According to DFT (r2SCAN), the (010) Cs5Cd2Tl11 surface (Amm2, #38) (terminated by 2 Cs over 2 Tl) has a work function φ of 2.00 eV.

According to r2SCAN+U, the (110) MnCrSnO6 surface (P4_2nm, #102) (terminated by 2 O over O) has a surface energy per unit area of 1.00 J/m².

At the hybrid DFT (HSE06) level, a substitutional nitrogen impurity at the oxygen site in Ba3Hf2O7 (I4/mmm, #139) (Wyckoff position 8g (0, 0.5, 0.1)) shows a (3+/2+) thermodynamic transition level above the valence band edge of 0.91 eV, a (3+/2+) thermodynamic transition level below the conduction band edge of 4.27 eV, a (2+/0) thermodynamic transition level above the valence band edge of 1.53 eV, a (2+/0) thermodynamic transition level below the conduction band edge of 3.65 eV, a (0/-) thermodynamic transition level above the valence band edge of 2.02 eV and a (0/-) thermodynamic transition level below the conduction band edge of 3.17 eV.

According to hybrid DFT (HSE06), the (001) MgF2 surface (Pbcn, #60) (terminated by F over Mg, from the bulk band edges) has a valence band maximum below the vacuum level of 10.92 eV.

According to DFT (r2SCAN), a dilute P solute in C49 ZrSi2 (remark: it replaces Si) has a solution energy at the solubility limit of 1.02 eV and a ΔV of -1.3 Å³ per solute atom.

At the DFT (r2SCAN) level, the (011) Au2InSn surface (Pmmn, #59) (terminated by In over 2 Au) shows a work function φ of 4.57 eV.

According to hybrid DFT (HSE06), the (001) Ba2Cu2CoO2S2 surface (I4/mmm, #139) (terminated by half a plane of Cu over S, from the bulk band edges) has an E_vac − E_CBM of 3.19 eV.

According to hybrid DFT (HSE06), Cl on S's site in Sc2S3 (C2/m) (site 4i at 0.26 0 0.76) has a (+/0) thermodynamic transition level above the valence band edge of 1.90 eV and a (+/0) thermodynamic transition level below the conduction band edge of 0.01 eV.

At the DFT (r2SCAN) level, a random alloy of Sc0.75Hf0.25CoGe (Pnma, #62) shows a mean magnitude of m_s(Hf) inside atomic spheres of 0.06 μ_B, a mean magnitude of m_s(Sc) inside atomic spheres of 0.05 μ_B and a mean magnitude of m_s(Co) inside atomic spheres of 0.94 μ_B.

According to hybrid DFT (HSE06), the (010) Ge7Si25 surface (P1, #1) (terminated by Ge2Si6 over GeSi7, from the bulk band edges) has a valence band maximum below the vacuum level of 4.98 eV.

According to r2SCAN+rVV10, the (100) surface of In2AsP (P-4m2) (ending in InP over InAs, from the bulk band edges) has a valence band maximum below the vacuum level of 5.22 eV.

At the r2SCAN+rVV10 with HSE06 band edges level, antisite sulfur on the tin sublattice in ZrSnS3 (Pnma, #62) (remark: further charges may be stable) shows a (2+/0) thermodynamic transition level above the valence band edge of 0.34 eV and a (2+/0) thermodynamic transition level below the conduction band edge of 1.18 eV.

At the DD-RSH-CAM level, a sulfur-site vacancy in Na2Cu2ZrS4 (C2/m, #12) (on the 4i (0.2, 0, 0.2) site) (remark: further charges may be stable) shows a (2+/0) thermodynamic transition level above the valence band edge of 0.98 eV and a (2+/0) thermodynamic transition level below the conduction band edge of 0.14 eV.

According to hybrid DFT (HSE06), the (021) Sc2Te5O13 surface (P-1, #2) (terminated by 2 O over Sc2Te3O7, from the bulk band edges) has a valence band maximum below the vacuum level of 6.96 eV.

At the r2SCAN+rVV10 with HSE06 band edges level, Hg vacancy in AgHg2AlTe4 (I-42m) (in the growth that favours it most) shows a ΔH_f (E_F = E_VBM + E_g/2) of 0.78 eV.

According to hybrid DFT (HSE06), antisite dysprosium on the barium sublattice in double perovskite Ba2DySbO6 (remark: 4f levels left out) has a (+/-) thermodynamic transition level above the valence band edge of 4.22 eV, a (+/-) thermodynamic transition level below the conduction band edge of 1.42 eV, a (-/3-) thermodynamic transition level above the valence band edge of 4.51 eV and a (-/3-) thermodynamic transition level below the conduction band edge of 1.13 eV.